Q: What does r2SCAN give for Ru3IrO8 in Immm?
A: The elastic shear modulus is 108 GPa, the elastic modulus is 285 GPa, the Poisson's ratio is 0.32, the D_calc is 8.22 g/cm³, the bulk modulus under hydrostatic loading is 261 GPa and the elastic anisotropy index Aᵁ is 3.2.

Task: estimate the r2SCAN result for TiRh4Zn2Sn in P4/mmm.
Answer: plasma frequency 3.83 eV, rms electron group velocity at E_F 5.45 ×10⁵ m/s, product of resistivity and mean free path 19.9 ×10⁻¹⁶ Ω m², minimum plasma energy ħω_p 3.61 eV, largest intraband plasma frequency 4.22 eV and resistivity scaling figure of merit ρλ for the best axis 16.7 ×10⁻¹⁶ Ω m²

Task: estimate the r2SCAN result for tetragonal SrLa3Co8P8 (strontium lanthanum cobalt phosphide) in P4/mmm, #123.
Answer: volume magnetization μ_0M 0.19 T and P(E_F) 17 %

Task: estimate the r2SCAN result for cubic ZrPd3 intermetallic in Pm-3m, #221.
Answer: reflectance at a wavelength of 450 nm 70 %, reflectance at a wavelength of 550 nm 63 %, reflectance at a wavelength of 633 nm 59 % and reflectance at a wavelength of 650 nm 58 %